First-principles data

Calculations on the reaction Si-H + H2S → Si-SH + H2 of one molecule with one Si-H bond in hydrogenated amorphous silicon, with 10% H (modelled as H12Si108) (at one 1.5 Å bond picked for a low transition state, with the attacked Si bonded to 1 H and 3 Si, and the leaving H to 1 Si) with r2SCAN on r2SCAN+rVV10 geometries (remark: barely checked against measurements; a learned potential made the glass; some cells of the glass have a lower form; probably about 0.2 eV too low, to judge by coupled cluster on molecules; the highest of 3 saddles; a higher saddle may lie on the way; the gap nearly closes, so one determinant may be unreliable) yield an E(TS) − E(free molecule) − E(empty glass) of 1.22 eV.